{"compound": "In3AlAs2Sb2", "space_group": "Amm2", "system": "Pb substituting for In (site 2 of 2), 1 in 12", "method": "HSE06", "remark": "doubtful: it includes the strain energy of another functional's geometry", "substitutional energy [eV]": 1.26}
{"compound": "KInBr3", "space_group": "P-3", "system": "Sr_K defect (9-fold site), 1 out of 8", "method": "PBEsol", "substitutional energy [eV]": -0.88}
{"compound": "In2GaAsSb2", "space_group": "I-4m2", "system": "Al substituting for In, 1 in 10", "method": "r²SCAN+SOC", "remark": "doubtful: it includes the strain energy of another functional's geometry", "substitutional energy [eV]": -0.18}
{"compound": "BaTiO3", "space_group": "C2221", "system": "Ca_Ba defect (site 1 of 2), 1 out of 6", "method": "r²SCAN+D3(BJ)-ATM", "substitutional energy [eV]": 0.65}
{"compound": "NiAs-type MgTe", "system": "P_Mg defect, 1 out of 24", "method": "HSE06", "remark": "doubtful: it includes the strain energy of another functional's geometry", "substitutional energy [eV]": 4.41}
{"compound": "Au2AgSn", "space_group": "P4/mmm", "system": "Pd_Ag defect, 1 out of 8", "method": "r²SCAN", "substitutional energy [eV]": -0.49}
{"compound": "Ta5Rh", "space_group": "P4/mmm", "system": "Nb_Ta defect (site 2 of 3), 1 out of 20", "method": "HSE06", "substitutional energy [eV]": 0.11}
{"compound": "La2Pd3CuAl4", "space_group": "P-4m2", "system": "Ni substituting for Pd (4-fold site), 1 in 12", "method": "PBEsol", "substitutional energy [eV]": 0.84}
{"compound": "B11 TiAg", "space_group": "P4/nmm", "system": "Cd substituting for Ag, 1 in 16", "method": "r²SCAN+rVV10", "substitutional energy [eV]": -0.11}
{"compound": "Cu3Au-type Pd3Sn", "system": "Mo_Sn defect, 1 out of 8", "method": "optB88-vdW", "remark": "doubtful: it includes the strain energy of another functional's geometry", "substitutional energy [eV]": 2.20}
{"compound": "ordered Hf0.375Zr0.625N", "space_group": "R-3m", "system": "Cl_N defect (next to 3 Hf and 3 Zr), 1 out of 16", "method": "PET-MAD-S 1.6 (machine-learned potential)", "substitutional energy [eV]": 4.04}
{"compound": "Zr2GaSb3", "space_group": "P-4m2", "system": "Pb_Ga defect, 1 out of 4", "method": "r²SCAN+SOC", "substitutional energy [eV]": 1.02}
{"compound": "Mg6PtIn2", "space_group": "P31m", "system": "Ga substituting for In, 1 in 12", "method": "PET-OMAD-S (machine-learned potential)", "substitutional energy [eV]": 0.01}
{"compound": "Cu2ZnSiSTe3", "space_group": "Cm", "system": "Ga substituting for Zn, 1 in 4", "method": "PBEsol", "substitutional energy [eV]": 0.75}
{"compound": "Mg5Zn2In", "space_group": "Fmmm", "system": "Cd_In defect, 1 out of 4", "method": "MACE-MPA-0 (machine-learned potential)", "remark": "doubtful", "substitutional energy [eV]": 0.03}
{"compound": "Zn2GaNO2", "space_group": "Cmc21", "system": "Cd_Ga defect, 1 out of 6", "method": "r²SCAN", "substitutional energy [eV]": 3.94}
{"compound": "RaS2", "space_group": "C2/c", "system": "O_S defect, 1 out of 16", "method": "r²SCAN+rVV10", "remark": "doubtful: it includes the strain energy of another functional's geometry", "substitutional energy [eV]": -0.34}
{"compound": "TaNbIn", "space_group": "I4mm", "system": "Pb substituting for In, 1 in 9", "method": "PBEsol", "substitutional energy [eV]": 0.34}
{"compound": "stannite Cu2ZnGeTe4", "system": "Ga_Cu defect, 1 out of 8", "method": "PET-OMAD-S (machine-learned potential)", "substitutional energy [eV]": 0.27}
{"compound": "Ta2Co", "space_group": "I4/mcm", "system": "Nb_Ta defect, 1 out of 16", "method": "BEEF-vdW", "substitutional energy [eV]": 0.10}
{"compound": "GeS2", "space_group": "P42/nmc", "system": "Sn_Ge defect, 1 out of 8", "method": "r²SCAN+rVV10", "substitutional energy [eV]": 0.00}
{"compound": "La2PdZn", "space_group": "P21/m", "system": "Ga_Zn defect, 1 out of 8", "method": "HSE06", "substitutional energy [eV]": -0.57}
{"compound": "Mg4HfSnO8", "space_group": "F-43m", "system": "In substituting for Sn, 1 in 4", "method": "HSE06", "remark": "doubtful: it includes the strain energy of another functional's geometry", "substitutional energy [eV]": 2.53}
{"compound": "anatase TiO2", "space_group": "I41/amd", "system": "Gd_Ti defect, 1 out of 10", "method": "PBEsol", "substitutional energy [eV]": 2.43}